Computed values

r2SCAN on HSE06 geometries gives a Sb_Ga center in beta-gallium(III) oxide (charge +1, spin 1/2, on the Ga site with 6 O at a mean 2.00 Å, about Cs symmetry, nucleus: O with 3 Ga at 1.89 to 2.12 Å and 1 Sb at 2.17 Å, 2.17 Å from the atom with the most spin, mean of 2 alike) (remark: this charge is never the stable one) a quadrupole coupling eQVzz/h of ¹⁷O of -2.11 MHz and a net spin on the atom (in its Voronoi cell) of 0.084 electrons.

PBEsol on HSE06 geometries predicts that a substitutional vanadium impurity at the Hf site in HfSiO4 (hafnium silicate) in I41/amd (charge -2, spin 3/2, about C2v symmetry, nucleus: O with 1 Si at 1.60 Å, 1 V at 2.12 Å and 1 Hf at 2.16 Å, 2.12 Å from the atom with the most spin, mean of 2 alike) (remark: the sign means little, as η is near 1) has a quadrupole coupling eQVzz/h of ¹⁷O of -2.32 MHz.